1. orthorhombic Ir₂O₈TaV in Immm, +1% biaxial strain in the (001) plane, other dimensions held: HSE06 density of states within about 0.4 eV of the Fermi level 0.119 states/eV per atom, largest spin moment on one atom 1.117 μB, energy relative to the unstrained cell 5.073 meV/atom, mean in-plane stress, positive in tension 7.367 GPa
2. Y2Mn2IrRuGe4 in C222: PBEsol+DMFT largest lasting moment of a d shell in the paramagnet 2.962 μB, largest instantaneous moment of a d shell 3.239 μB
3. Ti2IrSi5 in C222: PET-OMat-S (machine-learned potential) energy of formation -0.48 eV/atom
4. cubic CoFeRhSi in F4̄3m, -1% uniaxial strain along [001]: SCAN+rVV10 density of states within about 0.2 eV of the Fermi level 0.653 states/eV per atom, mean Fermi velocity 3.597 10⁵ m/s, spin polarisation near the Fermi level -51.06 %, largest spin moment on one atom 3.204 μB
5. monoclinic CN₃Nb₄ in Pm: HISS+SOC density of states within about 0.2 eV of the Fermi level 0.293 states/eV per atom
6. tetragonal ordered Mg₃Ga₀.₅Al₀.₅ in P4/mmm: mBEEF (remark: doubtful: the k-mesh, or the interpolation on it, may be too coarse) density of states within about 0.2 eV of the Fermi level 0.377 states/eV per atom
7. rhombohedral ordered Ca₀.₅Sr₀.₅F in R3̄m: PBEsol elastic constant C13 27.43 GPa, elastic constant C33 77.10 GPa, elastic constant C44 20.16 GPa, Poisson's ratio (Hill average) 0.308, longitudinal speed of sound in a polycrystal 4.650 km/s, transverse speed of sound in a polycrystal 2.449 km/s
8. Ag2SI4 in I4/m: PBEsol volume 32.4 Å³/atom
9. VCu in Pmma: vdW-DF3-opt2 density of states within about 0.2 eV of the Fermi level 0.765 states/eV per atom, mean Fermi velocity 3.495 10⁵ m/s
10. orthorhombic Ag₃Cu₂ in Immm, on the lattice of Au2Ag3: HSE06 density of states within about 0.2 eV of the Fermi level 0.240 states/eV per atom
11. hexagonal FrInTe₂ in P6₃/mmc: PET-MAD-S 1.6 (machine-learned potential) lowest optical phonon at the zone centre (negative if imaginary) 24.03 cm⁻¹
12. Heusler Co₂FeSi: AM05 (remark: without LO-TO splitting) top optical phonon 338 cm-1